Q: What does PBEsol give for interstitial Zn in Pd5Si (C2/m)?
A: The change of the cell's net moment with one Zn atom added is 0.00 μB.

Q: What does r²SCAN give for ZrSn$_4$O$_{10}$ (P$\bar{1}$)?
A: The volume is 12.3 Å³/atom.

Q: What does HSE06 give for Mg$_6$VO$_8$ (Fm$\bar{3}$m)?
A: The largest atomic moment is 0.78 μB, the magnetisation is 0.00 T and the lead of parallel spins over the best other order is -1 meV per magnetic atom.

Q: What does r²SCANh give for NbCd$_8$GaSn$_4$Ge$_2$P$_{16}$ (I$\bar{4}$) (no spin)?
A: The volume is 24.1 Å³/atom.

Task: estimate the HSEsol result for YInS3 (P212121).
Answer: net magnetic moment 0.00 μB/atom

Q: What does r²SCAN+U give for Gd7InV8F48 (Fm-3m)?
A: The calculated band gap is 1.73 eV.

Q: What does HSE06 with spin-orbit coupling where it matters, over all directions give for Y$_3$InO$_6$ (Ia$\bar{3}$) (carriers: electrons)?
A: The mean electron effective mass is 0.39 m_e.

Task: estimate the r²SCAN, against HSE06's band edges result for Pt$_\text{Al}$ in GaAlAsP (R3m).
Answer: defect's donor level, below the conduction-band bottom 1.45 eV, defect's acceptor level, above the valence-band top 1.11 eV and defect's deepest level, from the nearer band edge 0.98 eV

Task: estimate the r²SCAN+rVV10 result for Ag2InBSe4 (I-4).
Answer: density 5.90 g/cm³, energy above competing phases 29 meV/atom and cohesive energy 3.57 eV/atom

Q: What does r²SCAN give for a (10$\bar{1}$)-oriented surface of TlBi$_4$Cu$_3$W$_8$O$_{32}$ (P$\bar{1}$)?
A: The surface energy is 0.43 J/m2.

Task: estimate the HSE06 result for PbBiO(AsO$_4$) (C2/m).
Answer: calculated band gap 3.75 eV

Q: What does HSE06 give for SrPbO$_2$ (P2$_1$/m)?
A: The calculated least direct gap is 3.43 eV.